monoclinic gallium(III) oxide, complex of C replacing O and a native Ga interstitial, lowest-energy configuration for each charge state | DFT-HSE06 (remark: its two charges lie on unlike sites or axes; not checked against measurements) | transition level above the valence band top at a hydrostatic volume change of -1.5% (+3/+1) 1.980 eV | transition level above the valence band top at a hydrostatic volume change of +1.5% (+3/+1) 1.979 eV | transition level above the valence band top at -2% biaxial strain in the (001) plane (+3/+1) 1.842 eV | transition level above the valence band top at +2% biaxial strain in the (001) plane (+3/+1) 2.028 eV | transition level above the valence band top at -1% strain under uniaxial stress along [100] (+3/+1) 1.984 eV | transition level above the valence band top at +1% strain under uniaxial stress along [100] (+3/+1) 1.975 eV
α-Al2O3 [R-3c], Os on Al's site, in its lowest form at each charge | DFT-HSE06 (remark: the supercell may bias an open shell's anisotropy; not checked against measurements) | transition level above the valence band top at a hydrostatic volume change of -1.5% (0/-1) 4.975 eV | transition level above the valence band top at a hydrostatic volume change of +1.5% (0/-1) 4.909 eV | transition level above the valence band top at -2% biaxial strain in the (001) plane (0/-1) 4.918 eV | transition level above the valence band top at +2% biaxial strain in the (001) plane (0/-1) 4.687 eV | transition level above the valence band top at -1% strain under uniaxial stress along [100] in the most favourable orientation (0/-1) 4.941 eV | transition level above the valence band top at +1% strain under uniaxial stress along [100] in the most favourable orientation (0/-1) 4.900 eV
zinc-blende GaAs [F-43m], As on Ga's site next to C on As's site, in its lowest form at each charge | DFT-HSE06 | transition level above the valence band top at a hydrostatic volume change of -1.5% (0/-1) 1.039 eV | transition level above the valence band top at a hydrostatic volume change of +1.5% (0/-1) 0.978 eV | transition level above the valence band top at -2% biaxial strain in the (001) plane in the most favourable orientation (0/-1) 0.949 eV | transition level above the valence band top at +2% biaxial strain in the (001) plane in the most favourable orientation (0/-1) 0.795 eV | transition level above the valence band top at -1% strain under uniaxial stress along [110] in the most favourable orientation (0/-1) 0.952 eV | transition level above the valence band top at +1% strain under uniaxial stress along [110] in the most favourable orientation (0/-1) 0.934 eV
ordered Hf0.5Zr0.5O2 [Pc, No. 7], complex of Ta replacing Hf and the Zr vacancy, ordered phase of the alloy, minimum-energy defect configuration at each q | DFT-HSE06 (remark: the supercell may bias an open shell's anisotropy; its two charges lie on unlike sites or axes; not checked against measurements) | transition level above the valence band top at a hydrostatic volume change of -1.5% (-3/-4) 5.271 eV | transition level above the valence band top at a hydrostatic volume change of +1.5% (-3/-4) 5.179 eV | transition level above the valence band top at -2% biaxial strain in the (001) plane (-3/-4) 5.279 eV | transition level above the valence band top at +2% biaxial strain in the (001) plane (-3/-4) 5.185 eV | transition level above the valence band top at -1% strain under uniaxial stress along [100] (-3/-4) 5.211 eV | transition level above the valence band top at +1% strain under uniaxial stress along [100] (-3/-4) 5.236 eV
wurtzite AlN [P63mc], Hf on Al's site next to interstitial N, in its lowest form at each charge | DFT-HSE06 (remark: not checked against measurements) | transition level above the valence band top at a hydrostatic volume change of -1.5% (+1/0) 1.828 eV | transition level above the valence band top at a hydrostatic volume change of +1.5% (+1/0) 1.845 eV | transition level above the valence band top at -2% biaxial strain in the (001) plane (+1/0) 2.089 eV | transition level above the valence band top at +2% biaxial strain in the (001) plane (+1/0) 1.596 eV | transition level above the valence band top at -1% strain under uniaxial stress along [100] in the most favourable orientation (+1/0) 1.944 eV | transition level above the valence band top at +1% strain under uniaxial stress along [100] in the most favourable orientation (+1/0) 1.821 eV
rutile tin dioxide [P4_2/mnm, No. 136], vanadium replacing Sn, lowest-energy configuration for each charge state | DFT-HSE06 (remark: the supercell may bias an open shell's anisotropy; not checked against measurements) | transition level above the valence band top at a hydrostatic volume change of -1.5% (+1/0) 1.137 eV | transition level above the valence band top at a hydrostatic volume change of +1.5% (+1/0) 1.118 eV | transition level above the valence band top at -2% biaxial strain in the (001) plane (+1/0) 1.113 eV | transition level above the valence band top at +2% biaxial strain in the (001) plane (+1/0) 1.186 eV | transition level above the valence band top at -1% strain under uniaxial stress along [100] (+1/0) 1.122 eV | transition level above the valence band top at +1% strain under uniaxial stress along [100] (+1/0) 1.129 eV
monoclinic zirconium dioxide, complex of C replacing O and Y replacing Zr, lowest-energy configuration for each charge state | DFT-HSE06 (remark: the supercell may bias an open shell's anisotropy; not checked against measurements) | transition level above the valence band top at a hydrostatic volume change of -1.5% (+2/0) 3.271 eV | transition level above the valence band top at -2% biaxial strain in the (001) plane (+2/0) 3.345 eV | transition level above the valence band top at +2% biaxial strain in the (001) plane (+2/0) 3.157 eV | transition level above the valence band top at -1% strain under uniaxial stress along [100] (+2/0) 3.261 eV | transition level above the valence band top at +1% strain under uniaxial stress along [100] (+2/0) 3.172 eV
diamond cubic silicon [Fd-3m, No. 227], complex of substitutional Se and substitutional Se, lowest-energy configuration for each charge state | DFT-HSE06 | transition level above the valence band top at a hydrostatic volume change of -1.5% (+1/0) 0.979 eV | transition level above the valence band top at a hydrostatic volume change of +1.5% (+1/0) 1.012 eV | transition level above the valence band top at -2% biaxial strain in the (001) plane in the most favourable orientation (+1/0) 0.832 eV | transition level above the valence band top at -1% strain under uniaxial stress along [110] in the most favourable orientation (+1/0) 0.927 eV | transition level above the valence band top at +1% strain under uniaxial stress along [110] in the most favourable orientation (+1/0) 0.984 eV
wurtzite beryllium oxide [P6_3mc, No. 186], complex of F replacing O and the O vacancy, lowest-energy configuration for each charge state | DFT-HSE06 (remark: its two charges lie on unlike sites or axes; not checked against measurements) | transition level above the valence band top at a hydrostatic volume change of -1.5% (+1/0) 7.151 eV | transition level above the valence band top at a hydrostatic volume change of +1.5% (+1/0) 7.088 eV | transition level above the valence band top at +2% biaxial strain in the (001) plane (+1/0) 6.878 eV | transition level above the valence band top at -1% strain under uniaxial stress along [100] in the most favourable orientation (+1/0) 7.090 eV | transition level above the valence band top at +1% strain under uniaxial stress along [100] in the most favourable orientation (+1/0) 7.033 eV
β-silicon nitride, complex of C replacing Si and Mg replacing Si, lowest-energy configuration for each charge state | DFT-HSE06 (remark: the supercell may bias an open shell's anisotropy; not checked against measurements) | transition level above the valence band top at a hydrostatic volume change of -1.5% (-1/-2) 2.215 eV | transition level above the valence band top at a hydrostatic volume change of +1.5% (-1/-2) 2.196 eV | transition level above the valence band top at -2% biaxial strain in the (001) plane (-1/-2) 2.093 eV | transition level above the valence band top at +2% biaxial strain in the (001) plane (-1/-2) 2.299 eV | transition level above the valence band top at -1% strain under uniaxial stress along [100] in the most favourable orientation (-1/-2) 2.193 eV | transition level above the valence band top at +1% strain under uniaxial stress along [100] in the most favourable orientation (-1/-2) 2.230 eV
carbon [Fd-3m, No. 227], complex of substitutional Be and substitutional Be, lowest-energy configuration for each charge state | DFT-HSE06 | transition level above the valence band top at a hydrostatic volume change of -1.5% (-1/-2) 1.824 eV | transition level above the valence band top at a hydrostatic volume change of +1.5% (-1/-2) 1.755 eV | transition level above the valence band top at -2% biaxial strain in the (001) plane in the most favourable orientation (-1/-2) 1.805 eV | transition level above the valence band top at +2% biaxial strain in the (001) plane in the most favourable orientation (-1/-2) 1.514 eV | transition level above the valence band top at -1% strain under uniaxial stress along [110] in the most favourable orientation (-1/-2) 1.776 eV | transition level above the valence band top at +1% strain under uniaxial stress along [110] in the most favourable orientation (-1/-2) 1.750 eV
monoclinic HfO2 [P21/c], N on O's site next to Ta on Hf's site, in its lowest form at each charge | DFT-HSE06 (remark: the pair may not be bound; the supercell may bias an open shell's anisotropy; its two charges lie on unlike sites or axes; not checked against measurements) | transition level above the valence band top at a hydrostatic volume change of -1.5% (+3/0) 1.399 eV | transition level above the valence band top at a hydrostatic volume change of +1.5% (+3/0) 1.441 eV | transition level above the valence band top at -2% biaxial strain in the (001) plane (+3/0) 1.457 eV | transition level above the valence band top at +2% biaxial strain in the (001) plane (+3/0) 1.452 eV | transition level above the valence band top at -1% strain under uniaxial stress along [100] (+3/0) 1.427 eV | transition level above the valence band top at +1% strain under uniaxial stress along [100] (+3/0) 1.405 eV
4H-silicon carbide, complex of Si on the C site and Si on the C site, lowest-energy configuration for each charge state | DFT-HSE06 (remark: its two charges lie on unlike sites or axes; not checked against measurements) | transition level above the valence band top at a hydrostatic volume change of -1.5% (+1/0) 1.238 eV | transition level above the valence band top at a hydrostatic volume change of +1.5% (+1/0) 1.151 eV | transition level above the valence band top at -2% biaxial strain in the (001) plane (+1/0) 1.513 eV | transition level above the valence band top at +2% biaxial strain in the (001) plane (+1/0) 0.783 eV | transition level above the valence band top at -1% strain under uniaxial stress along [100] in the most favourable orientation (+1/0) 1.325 eV | transition level above the valence band top at +1% strain under uniaxial stress along [100] in the most favourable orientation (+1/0) 1.146 eV
low quartz (silica), complex of Al replacing Si and Li at an interstitial site, lowest-energy configuration for each charge state | DFT-HSE06 (remark: the supercell may bias an open shell's anisotropy; not checked against measurements) | transition level above the valence band top at a hydrostatic volume change of -1.5% (+1/0) 0.285 eV | transition level above the valence band top at a hydrostatic volume change of +1.5% (+1/0) 0.264 eV | transition level above the valence band top at -2% biaxial strain in the (001) plane (+1/0) 0.300 eV | transition level above the valence band top at +2% biaxial strain in the (001) plane (+1/0) 0.246 eV | transition level above the valence band top at -1% strain under uniaxial stress along [100] in the most favourable orientation (+1/0) 0.281 eV | transition level above the valence band top at +1% strain under uniaxial stress along [100] in the most favourable orientation (+1/0) 0.263 eV
wurtzite gallium nitride [P6_3mc, No. 186], complex of Cd replacing Ga and Zn replacing Ga, lowest-energy configuration for each charge state | DFT-HSE06 (remark: not checked against measurements) | transition level above the valence band top at a hydrostatic volume change of -1.5% (0/-1) 0.436 eV | transition level above the valence band top at a hydrostatic volume change of +1.5% (0/-1) 0.427 eV | transition level above the valence band top at -2% biaxial strain in the (001) plane (0/-1) 0.457 eV | transition level above the valence band top at +2% biaxial strain in the (001) plane (0/-1) 0.295 eV | transition level above the valence band top at -1% strain under uniaxial stress along [100] in the most favourable orientation (0/-1) 0.370 eV | transition level above the valence band top at +1% strain under uniaxial stress along [100] in the most favourable orientation (0/-1) 0.381 eV
sinoite (disilicon dinitride oxide), complex of B replacing Si and the O vacancy, lowest-energy configuration for each charge state | DFT-HSE06 (remark: the supercell may bias an open shell's anisotropy; not checked against measurements) | transition level above the valence band top at a hydrostatic volume change of -1.5% (+1/0) 2.815 eV | transition level above the valence band top at a hydrostatic volume change of +1.5% (+1/0) 2.833 eV | transition level above the valence band top at -2% biaxial strain in the (001) plane (+1/0) 2.865 eV | transition level above the valence band top at +2% biaxial strain in the (001) plane (+1/0) 2.845 eV | transition level above the valence band top at -1% strain under uniaxial stress along [100] (+1/0) 2.857 eV | transition level above the valence band top at +1% strain under uniaxial stress along [100] (+1/0) 2.782 eV